First-principles data

When cubic perovskite PbSnO₃ is calculated with CHGNet 0.3.0 (machine-learned potential) (remark: without LO-TO splitting), the top zone-centre optical mode is 544 1/cm.